Simulation summary

| Compound | System | Theory | Remark | Smallest-magnitude principal value of the ¹⁷⁷Hf hyperfine tensor [MHz] | Intermediate-magnitude principal value of the ¹⁷⁷Hf hyperfine tensor [MHz] | Largest-magnitude principal value of the ¹⁷⁷Hf hyperfine tensor [MHz] |
|---|---|---|---|---|---|---|
| monoclinic HfO2 | Al replacing Hf, charge +1, spin 1, about C1 symmetry, nucleus: Hf with 7 O at 2.01 to 2.29 Å, 4.08 Å from the atom with the most spin | hybrid DFT (HSE06) | a lower, rearranged state exists; the isotropic part lacks core polarization | -9.48 | -10.1 | -10.7 |